According to LDA, RbAlHf2S4O2 [Cmmm] has a formation energy of -2.10 eV per atom.